First-principles data

Task: estimate the r2SCAN+rVV10 result for Cu4Ag13Te3I15 in Pmm2, #25.
Answer: formation energy per atom -0.16 eV per atom